Calculated properties

Compound & Space group & Functional & Mean atomic volume [A^3/atom] \\
\hline
V$_2$ZrTiSi$_4$ & Pm, No. 6 & r²SCAN & 14.7 \\